Simulation summary

With HSE06+D3(BJ), we obtain for arsenic(II) sulfide (AsS) (space group Fm$\bar{3}$m) (remark: doubtful: it includes the strain energy of another functional's geometry) an energy relative to the C2/c structure of 430.2 meV/atom.

With DFT (LDA), we obtain for α-silver antimony disulfide (space group C2/c) (initial space group Cc) an energy relative to the C2/c structure of 0.000 meV/atom.

With hybrid DFT (HSE06), we obtain for ZnAg<sub>2</sub>Sm (space group R-3m) (remark: doubtful: it includes the strain energy of another functional's geometry) an energy relative to the C2/c structure of 117.8 meV/atom.

With AM05, we obtain for BNT (NaBiTi$_2$O$_6$) (space group P4mm) (remark: doubtful: it relaxed to a cell whose proportions differ from the given one's by over 8%) an energy relative to the C2/c structure of -47.49 meV/atom.

With DFT (LDA), we obtain for Mg$_2$Al (space group P2$_1$/m) (remark: doubtful: it includes the strain energy of another functional's geometry) an energy relative to the C2/c structure of 9.83 meV/atom.

With DFT (r2SCAN), we obtain for antimonic oxide (Sb$_2$O$_5$) (space group Pbam) an energy relative to the C2/c structure of 64.96 meV/atom.